Calculated properties

Calculations on silver replacing palladium (Ag_{Pd}) in intermetallic Pd2AuZn3 (P4/mmm, tetragonal) (25% Ag substitution) with AM05 yield a density of states N(E) averaged over approximately E_F ± 0.4 eV of 0.311 states/eV per atom.